Ag2ZnZr2F14 (space group C2/m) was studied in r²SCAN, where its hole effective mass along a direction 18° from [101] equals 34 m_0.